Computed values

CCSD(T)//PBE0-D3(BJ) run on the gas-phase reaction SiH2(SMe2) → SiH2 + Me2S (remark: not checked against measurements) finished: bond dissociation enthalpy at 298 K = 106.7 kJ/mol
r²SCAN-D4//PBE0-D3(BJ) run on gas-phase reaction B(NCO)3 → B(NCO)2 + NCO (remark: not checked against measurements) finished: bond dissociation enthalpy at 298 K = 522.3 kJ/mol